the gas-phase ion-pair formation e⁻ + TaCl4(NC4H8) → TaCl4⁻ + NC4H8⁺ (rearranged) + e⁻, ligand: pyrrolidino by PBE0-D3(BJ)//ωB97X-D3(BJ) (remark: not checked against measurements; a ground state's spin is unsure) → thermochemical threshold energy at 0 K 6.76 eV
Ir(PF3)2 adsorbed at the (011) face of IrSi with Si termination (axis convention b < a < c) by RPBE//rev-vdW-DF2 (remark: the same calculation in rev-vdW-DF2 missed its lab check) → formation energy (against Ir(s), HF(g), PH3(g) and H2(g)) -3.82 eV